compound & symmetry & system & theory & remark & result \\
\hline
Zr in place of one Nb atom 3.3 Å below the Si-terminated NbSi2(10-12) surface & - & - & rev-vdW-DF2 & - & height h of Zr above the top atoms of the bare surface -3.10 Å; Zr displacement from the ideal lattice site 0.18 Å; nearest Zr–Si separation 2.67 Å; nearest Zr–Nb separation 3.15 Å; Bader charge of the zirconium atom 1.23 e; largest host-lattice atomic displacement u$_{max}$ 0.75 Å \\
GaN & - & Cd-F pair (Cd$_{Ga}$–F$_{N}$), defect charge of +1 & r²SCAN & such values missed their lab check & initial-state ΔE$_{B}$(N 1s) w.r.t. perfect crystal (avg. of 2 atoms at r = 2.7 Å from defect center, lower-valued of 2 site types at this r) -0.15 eV; initial-state N 1s core-level binding energy shift relative to the pristine crystal for an atom 2.7 Å from the defect center (higher value of 2 inequivalent site types at that distance) -0.07 eV; initial-state N 1s core-level binding energy shift relative to the pristine crystal for an atom 3.0 Å from the defect center 0.66 eV; initial-state N 1s core-level binding-energy shift relative to the perfect crystal, averaged over 4 atoms 3.3 Å from the defect center 0.65 eV; initial-state N 1s core-level binding-energy shift relative to the perfect crystal, averaged over 2 atoms 3.8 Å from the defect center 0.63 eV; initial-state N 1s core-level binding-energy shift relative to the perfect crystal, averaged over 2 atoms 4.0 Å from the defect center 0.59 eV \\
dehydroxylated α-quartz SiO$_{2}$(0001) with siloxane bridges & - & etch step (*O)3SiF + HF(g) + H2O(g) → (*O)2SiF2 + *OH + H2O(g) (HF breaking the Si-O back bond, with H2O as the proton's relay; once the site has reacted with 1 HF), 1.44 nm² supercell & r2SCAN+rVV10 & not checked against measurements & simultaneous adsorption energy of both reactant molecules (below zero when bound) -0.92 eV; overall reaction energy (isolated reactants to isolated products) 0.12 eV; reaction energy ΔE at the most favourable site found (isolated reactants to isolated products) -0.41 eV; reaction energy before product desorption (relative to isolated reactants) -0.42 eV \\
substitutional potassium on an tantalum site in a-Ta$_{50}$Si$_{20}$N$_{30}$ & - & averaged over sites & r²SCAN & not checked against measurements; a learned potential made the glass; some hops differ from the host atom's; only 2 sites gave a value; sites were chosen for an easy hop of the host's atom & solute–vacancy binding energy for an adjacent Ta vacancy (positive = attraction) 1.34 eV \\
iPrOH adsorbed on Ge(100)-(2×1), with one OH and one H on each dimer, and every OH on the same side of the row & - & associative (non-dissociative) adsorption at 0.78 nm⁻² & r2SCAN+rVV10 & - & minimum H-bond length, surface O-H···O (H···acceptor distance) 1.71 Å; largest adsorption-induced change in O-H bond length 0.016 Å \\
wurtzite ZnO & P63mc & Al on Zn's site, charge +1, C3v symmetry, atom: the defect's Al, with 4 O as neighbours & r²SCAN & - & largest eigenvalue of the on-site force-constant matrix (all other atoms held fixed) 25.3 eV/Å²; self-force constant along the middle principal axis with the rest of the lattice frozen 25.2 eV/Å²; minimum principal value of the onsite force-constant tensor Φ$_{ii}$ (all other atoms clamped) 23.9 eV/Å² \\
[TaO(C$_{2}$O$_{4}$)(OH)$_{3}$]2− in water & - & octahedral, singlet, ligand bound by 2 carboxyl O; ligand, in any protonation state: oxalate & ωB97M-V/SMD//B3LYP-D4 with 12 explicit outer waters & - & net intrinsic atomic orbital charge of the outer-sphere water molecules -0.43 e \\
rutile SnO$_{2}$ & P4$_{2}$/mnm & Au-for-Sn substitution (Au$_{Sn}$), charge 0, spin 1/2, about C2h symmetry, nucleus: O with 2 Sn at 2.01 to 2.02 Å and 1 Au at 2.20 Å, 2.2 Å from the atom with the most spin, mean of 2 alike & HSE06 & - & PAW-sphere p spin population of the atom 0.183 electrons \\
amorphous In-Ga-Zn oxide (In:Ga:Zn = 2:1:3) & - & Ga atom (bonded to 5 O at 1.87 to 2.09 Å), defect-free, quenched sample 6 & r2SCAN with semicore states & such values missed their lab check; a learned potential made the glass; the sign means little, as η is near 1 & ⁷¹Ga NMR quadrupolar coupling parameter C_Q -8.7 MHz \\
4H-SiC & P63mc & vanadium (V, which isn't a vacancy) on Si's site next to interstitial C, 4H polytype, charge +2, spin 1/2, on the quasi-cubic site of Si, about Cs symmetry, nucleus: Si with 4 C at 1.86 to 1.92 Å, 3.55 Å from the atom with the most spin, mean of 2 alike & PBEsol on HSE06 geometries & the isotropic part lacks core polarization & isotropic part of the ²⁹Si hyperfine tensor -59.1 MHz; ²⁹Si anisotropic HFCC A$_{aniso}$ (A∥ = A$_{iso}$ + 2A_aniso) -5.64 MHz \\
6-layer WS$_{2}$ slab with layer registry AbA BcB CaC AbA CaC BcB, anions in capitals & - & site order: bottom to top, uppercase = anion & HSE06 on r2SCAN+rVV10 geometries & not checked against measurements & layer-projected weight of the valence band maximum (VBM) on layer 6 from the bottom 3 %; vacuum-aligned CBM at K (top-side vacuum reference) -3.848 eV; CBM weight on layer 1 from the bottom 100 %; CBM weight on layer 2 from the bottom 0.00 %; CBM weight on layer 3 from the bottom 0.00 %; CBM weight on layer 4 from the bottom 0.00 % \\
slab model of the orthorhombic Pca21 ZrO$_{2}$ (001) surface (free-standing, 6 cation layers) & - & polar c axis, 1 × 2 in-plane cell, 2 OH⁻/H⁺ pairs (OH⁻ added to the positive face, H⁺ to the negative face), 1 substitutional Y_Zr and 1 interstitial H per 53 Å² cell, dopants at the positive face in its outermost cation layer & r2SCAN+rVV10 & not checked against measurements; includes a lasting rearrangement of the host & Y solution energy with bixbyite Y$_{2}$O$_{3}$ and H$_{2}$O as sources and monoclinic ZrO$_{2}$ as sink -1.178 eV per Y \\
cubic PtAl$_{2}$ & Fm-3m & Ni diffusion by exchange with a vacancy, substitutional on the Al site, paired with V_Al & r²SCAN & not checked against measurements; activation energies built on it missed their lab check & diffusion barrier along [110] 1.26 eV; upper-bound activation energy for migration in three dimensions 1.30 eV; highest saddle-point energy for solute jumps, relative to the most stable solute–vacancy pair 1.26 eV \\
otherwise H-covered Si(110) & - & band of the rock of GeH3 bonded to Ge (2 modes per cell) at the reacting site after the step Ge2H6(g) → GeH3* + GeH3* (at two bonded surface atoms (bare Si and bare Ge)), 1.3 nm² cell & PBEsol & not checked against measurements; the product may have lower forms & I$_{IR}$ per cell (E ⊥ surface) 0.7 km/mol \\
monoclinic HfO2 & P21/c & Mg on Hf's site next to Ti on Hf's site, charge -1, spin 1/2, about C1 symmetry, nucleus: Hf with 7 O at 2.03 to 2.23 Å, 2.17 Å from the atom with the most spin & PBEsol on HSE06 geometries & this charge is never the stable one & spin density integrated over the atom's Voronoi cell -0.010 electrons \\
single C atom inserted into amorphous MoN & - & averaged over cells, excluding ZPE & RPBE on rescaled r2SCAN geometries & not checked against measurements; the glass itself settled at a saddle, which makes this unsure; leaves out a cell with no converged saddle; for H in metallic glasses such barriers are mostly above the measured ones; a learned potential made the glass & E$_{a}$,perm per atom (diamond reference) 3.03 eV \\
Pd adatom on freestanding monolayer 1T-SnSe$_{2}$ & - & - & r2SCAN+rVV10 & the adatom has sunk in, nearly as a split interstitial; such values missed their lab check & E(0/1+) - E$_{VBM}$ 0.25 eV; E$_{CBM}$ - E(0/1+) 0.85 eV; (+1/0) charge transition level relative to the vacuum level -6.08 eV \\
cubic diamond (C) & - & Mg-H pair (Mg$_{C}$–H$_{i}$), charge 0, spin 1/2, about Cs symmetry, nucleus: C with 4 C at 1.46 to 1.56 Å, 1.46 Å from the atom with the most spin, mean of 2 alike & PBEsol on HSE06 geometries & - & ¹³C Fermi contact term a -8.19 MHz; b(¹³C) (where A∥ = a + 2b) 1.51 MHz; spin density integrated over the atom's Voronoi cell 0.007 electrons \\
amorphous In-Ga-Zn oxide (In:Ga:Zn = 1:3:6) & - & Zn atom (bonded to 4 O; to 5 O without the defect; 3.80 Å from the defect) at an O vacancy with one H 2.4 Å away (charge -1; as H on metal; the missing O was bonded to 2 In, 1 Ga and 1 Zn; the metals nearest to the vacant site are In at 1.7 Å, Ga at 1.9 Å, Zn at 2.3 Å, In at 2.6 Å and Zn at 3.4 Å) & LAK on r2SCAN geometries & such values missed their lab check; a learned potential made the glass; it may ionize in a larger cell; metals trap two of the electrons, and in HSE06 such forms are almost never as stable as charge +1 & nuclear quadrupole coupling constant C_Q of ⁶⁷Zn 18.4 MHz \\
Co(iPr-dad)2 adsorbed on Co/Si-terminated CoSi(100) precovered with 15.4 Si per nm² & - & 1.56 nm² cell, iPr-dad: 1,4-diisopropyl-1,4-diazabutadiene & rev-vdW-DF2 & this method missed its lab check on clean surfaces; the surface itself rearranges; an adsorbed state may be short-lived; the layer is metastable & adsorption energy E$_{ads}$ (negative = bound) -2.33 eV \\
intermediate in the aqueous oxidation of the Ge-Ge bond of Ge(OH)3-GeH3 (a cluster model of germanium) by H2O2 with HF & - & 3 further explicit waters, etchant at 1 mol/L, its parts already together, multistep oxidation; at this point: with the bond broken and nothing in its place & B3LYP-D4/C-PCM & - & Ge-Ge bond distance (bond to the leaving group) 5.566 Å \\
a-InGaZnO$_{4}$ with OH coverage of 6.9 nm⁻² & - & surface O atom (bonded to Zn and Ga, and to Si of the adsorbate; 0.5 Å below the adsorbate-free surface's top heavy atom) beside intact adsorbed SiH2(NHtBu)2, adsorbed at a surface density of 0.43 × 10¹⁴ per cm² & r2SCAN on r2SCAN+rVV10 geometries & one small patch, and a learned potential made the glass; the surface is metastable, as it has a lower form; a bond of the surface opens & Bader atomic charge q(O) in the electronic ground state -1.44 e; net Bader charge of the core-ionized oxygen atom, core-hole charge included -0.87 e \\
wet-etch step in which aqueous OH⁻ with N(CH$_{3}$)$_{4}$⁺ cleaves the Ge-Ge bond of Ge(OH)$_{3}$-GeH$_{3}$ (cluster model of Ge) & - & 3 additional explicit water molecules, 1 M preassociated etchant, associative pathway & r2SCAN-D4/SMD//B3LYP-D4 & this method missed its lab check; the change with temperature is unreliable; ωB97M-V's barriers for Ge and SiGe are far above those from measured etch rates & log10(k$_{Eyring}$/s⁻¹) per bond at 80 °C with 1 mol/L pre-associated etchant 3.0 \\
non-crystalline Ga-Zn oxide of metal composition Ga:Zn = 1:5 & - & Ga atom (bonded to 4 O; 3.84 Å from the defect) at an O vacancy holding one H (charge -1; as H on metal; the missing O was bonded to 2 Ga and 1 Zn; nearest metals Ga at 1.4 Å, Ga at 1.6 Å, Zn at 1.7 Å, Zn at 3.2 Å and Zn at 3.3 Å) & r²SCAN & not checked against measurements; a learned potential made the glass; it may ionize in a larger cell; metals trap two of the electrons, and in HSE06 such forms are almost never as stable as charge +1; without the cell's charged background, about 0.2 eV higher per unit of positive charge; with the core hole its sign may differ & initial-state gallium 1s core-electron binding energy minus its mean value in the film without defects 0.18 eV; initial-state chemical shift of the Ga 1s XPS binding energy from the same atom's defect-free value -0.06 eV \\
amorphous In-Ga-Zn oxide (In:Ga:Zn = 1:4:1) & - & In atom (neighbours O at 2.07, 2.09, 2.12, 2.27 and 2.28 Å; nearest metal Ga at 2.97 Å; 3.85 Å from the defect) at an O vacancy holding one H (charge 0; as H on metal; the missing O was bonded to 1 In and 2 Ga; nearest metals Ga at 1.7 Å, In at 2.2 Å, Ga at 2.9 Å, Ga at 3.2 Å and Ga at 3.6 Å) & LAK on r2SCAN geometries & a learned potential made the glass; it may ionize in a larger cell; this form is never the stable one in HSE06 & atomic s spin population ρ$_{s}$ in the PAW sphere 0.003 electrons; atomic p spin population (PAW sphere) 0.000 electrons; d-orbital spin population in the atom's PAW sphere 0.000 electrons \\
β-phase Si$_{3}$N$_{4}$ (0001) surface with areal densities of 6.0 NH$_{2}$/nm² and 6.0 NH/nm² & - & band of the antisymmetric N-H stretch of weakly hydrogen-bonded NH2 bonded to Hf and Si (the higher in wavenumber of 2 such; one mode per cell) at the reacting site after the step N-H* + N-Hf(NH2)3* → (N)2Hf(NH2)2* + NH3 (earlier: HfCl4 binds at N-H and loses Cl as HCl, then NH3 replaces the grafted group's Cl with NH2, releasing HCl (three times)), 1.5 nm² supercell & rev-vdW-DF2 & not checked against measurements; the product may have lower forms & I$_{IR}$ per cell (E ⊥ surface) 2.1 km/mol \\
β-Ga$_{2}$O$_{3}$ & C2/m & C-C pair (C$_{O}$–C$_{O}$), charge +1, spin 1/2, on the O site with 3 Ga at a mean 1.91 Å and the O site with 3 Ga at a mean 1.91 Å, about Ci symmetry, nucleus: C with 1 C at 1.30 Å and 2 Ga at 1.97 to 2.13 Å, part of the defect and with the most spin, mean of 2 alike & PBEsol on HSE06 geometries & - & ¹³C Fermi contact term a 5.19 MHz; b(¹³C) (where A∥ = a + 2b) 21.3 MHz; spin density integrated over the atom's Voronoi cell 0.219 electrons \\
zero-bias junction of w-Al$_{0.67}$Sc$_{0.33}$N(0001) with Ti-terminated TiN(111) on both sides & - & 8 cation planes thick, ordered alloy with zigzag chains of the rarer cation, rock-salt TiN strained to fit the film, abrupt single-domain model, with 1 N removed and 1 O added for each outermost cation at its top interface, polarized toward the top interface, planes counted from the interface that the polarization points away from & r2SCAN+rVV10 & not checked against measurements; the electrode is strained by up to 5.6% & plane-resolved DOS at E = E$_{F}$ in cation plane no. 1 0.052 per eV per cation; plane-resolved DOS at E = E$_{F}$ in cation plane no. 2 0.0088 per eV per cation; plane-resolved DOS at E = E$_{F}$ in cation plane no. 3 0.0011 per eV per cation; plane-resolved DOS at E = E$_{F}$ in cation plane no. 4 0.00025 per eV per cation; plane-resolved DOS at E = E$_{F}$ in cation plane no. 5 0.00019 per eV per cation; plane-resolved DOS at E = E$_{F}$ in cation plane no. 6 0.0017 per eV per cation \\
fivefold-coordinated site on GaF$_{3}$(01-12) & - & reaction GaBr2* + F* → Ga vacancy + GaFBr2(g) at a top Ga atom (originally bonded to 5 F), surface unit cell of 2.01 nm² & ωB97M-V//r2SCAN+rVV10 & not checked against measurements; a state may be metastable & energy required for desorption of the etch product 3.54 eV \\
pristine Rh(111) & - & ordered monolayer of the thiol C11H25NS (R-SH → RS* + ½ H2, R = 11-aminoundecyl), 5.36 molecules/nm², 1 per cell & optB88-vdW on rev-vdW-DF2 geometries & not checked against measurements; noisy by about 0.05 eV & work function of the unfunctionalized surface 5.47 eV \\
[GeOCl(OH)]2− in water & - & trigonal-pyramidal shape, multiplicity 1 & B3LYP-D4/C-PCM with no outer waters & - & d(Ge–Cl) 2.840 Å; Ge–O$_{oxo}$ distance 1.750 Å; bond length R(Ge–OH) 1.942 Å \\
a 3-atom Ag cluster on Mo(110), with half a layer of O in threefold hollows (2×1) & - & lowest heaped or upright form & r2SCAN+rVV10 & - & closest Ag···Ag contact within the cluster 2.66 Å; d$_{min}$ to surface Mo 2.82 Å; Bader charge transfer from the cluster to the support (positive when the cluster loses electrons) -0.03 e; Hirshfeld-partitioned net spin moment on the supported cluster 0.0 μ_B; metal–support adhesion energy of the whole cluster, with the free cluster held in its adsorbed shape (positive if bound) 4.19 eV \\